Calculations on Be-site Pb in wurtzite BeO (P6_3mc) with G0W0@r2SCAN + r2SCAN relaxation energies (remark: not converged with the cell's size; spin-orbit coupling matters here, and is left out; an unsure finite-size correction; the host's gap may be too narrow; not checked against measurements) yield a (−2/−4) level relative to the valence band maximum of 9.69 eV.
Calculations on a Ge DB backed by three Ge atoms near the Ge(001)/GeO2 interface (0.9 Å into the Ge from interface 1, total charge 0, reaction: Ge-Cl + H2O → Ge-OH + HCl) with HISS (remark: one path at one site in one model; not checked against measurements) yield an initial-state energy relative to the isolated neutral passivated site and gas-phase H2O of 0.01 eV and a ΔETS relative to a lone neutral passivated DB and H2O gas of 1.02 eV.
Calculations on outward diffusion of O at the Pd(111) surface (the most weakly bound atom of an adsorbed layer of 10.1 O atoms/nm² (6 per cell), with the others left on the surface, from its most stable site 2.15 to 4.3 Å deep to that up to 2.15 Å deep) with rev-vdW-DF2 + harmonic transition-state theory (remark: not checked against measurements; the saddle leads to a state with another adatom moved) yield a log₁₀ rate constant (s⁻¹) at 200 °C of 6.4, a log₁₀ rate constant (s⁻¹) at 300 °C of 7.6 and a log₁₀ rate constant (s⁻¹) at 400 °C of 8.4.
With optB88-vdW//rev-vdW-DF2, we obtain for Si2H6 on the Ni/Si-terminated (111) surface of NiSi at an initial CO coverage of 8.6 nm⁻² (surface cell area 1.16 nm²) (remark: the same calculation in rev-vdW-DF2 missed its lab check on clean surfaces; the surface itself rearranges; an adsorbed state may be short-lived; it binds differently on the clean surface) an adsorption energy penalty vs. the clean surface (positive = weaker binding) of -0.18 eV.
Calculations on polar orthorhombic (Pca21) HfO2 with Tm on 12.5% of the cation sites and compensating vacancies on 3.12% of the O sites (unstressed, a single quasi-random Hf28Tm4O62 supercell, uniform P reversal in which polar and spacer layers trade places) with LDA (remark: not checked against measurements) yield a ferroelectric switching energy barrier of 46.9 meV per formula unit, an energy difference between the reversed and initial states at fixed dopant positions of 41.9 meV per formula unit and a Ps along c (ΔP/2) of 44.1 μC/cm².
Calculations on N-site S neighboring Al-site Be in wurtzite AlN (charge +1, spin 1/2, about Cs symmetry, nucleus: Be with 2 N at 1.63 Å and 1 S at 2.04 Å, part of the defect, 2.5 Å from the atom with the most spin) with PBEsol on HSE06 geometries yield an A_iso(⁹Be) of 0.06 MHz, a ⁹Be anisotropic hyperfine parameter b (A∥ = a + 2b) of -0.47 MHz, a ⁹Be nuclear quadrupolar coupling constant CQ of -2.02 MHz and a Voronoi atomic spin population ρ of 0.010 electrons.
With HSE06 on r2SCAN+rVV10 geometries, we obtain for wz-Zn0.67Mg0.33O with a cation-site Ca concentration of 16.7% (zero stress, single Zn24Mg16Ca8O48 SQS, lowest-energy unconstrained switching path found, 48 f.u. reversed) (remark: not checked against measurements; its saddle is one of uniform reversal) a ferroelectric switching energy barrier of 36.0 meV per formula unit.
With RPBE, we obtain for Ru grain-boundary diffusion in the Σ = 11 (113)[1-10] symmetric tilt GB of FCC Rh (remark: the same calculation in r2SCAN missed its lab check) a relative stability of substitutional Ru (energy above the lowest-energy Ru state there) of 0.00 eV.
With G0W0@ωB97X-D3(BJ)//ωB97X-D3(BJ), we obtain for gaseous GaCp (name: (cyclopentadienyl)gallium) a vertical ionization energy from occupied level 1 (counted from the HOMO, degenerate levels as one) of 8.9 eV.
With r2SCAN, we obtain for a single H substituting for one O in amorphous In–Mg oxide of composition In:Mg = 5:1 (EF − E_CBM = 0, vs. ½O2 and ½H2) (remark: a learned potential made the glass; not checked against measurements) a σ(E_f) over sites, q = +1 of 0.31 eV.
With PBEsol on HSE06 geometries, we obtain for Ga-site vanadium in indium gallium zinc oxide (InGaZnO4) (P2/m) (Ga and Zn ordered in rows, charge 0, spin 1, about Cs symmetry, nucleus: Zn with 4 O at 1.98 to 2.00 Å, 3.18 Å from the atom with the most spin, mean of 2 alike) a zinc-67 nuclear quadrupole coupling constant (NQCC) of -5.95 MHz and a Voronoi atomic spin population ρ of 0.005 electrons.
With harmonic transition-state theory on RPBE//rev-vdW-DF2, we obtain for adsorbed CHNH2 → adsorbed CNH2 + adsorbed H on θ-CuAl2(101) with Al/Cu termination a log10 of the forward rate constant in s⁻¹ at 200 °C of 3.7, a log10 of the forward rate constant in s⁻¹ at 300 °C of 5.5, a log10 of the forward rate constant in s⁻¹ at 400 °C of 6.8 and a log10(k_rev/s⁻¹) at 300 °C, per site at unit coverages of 10.4.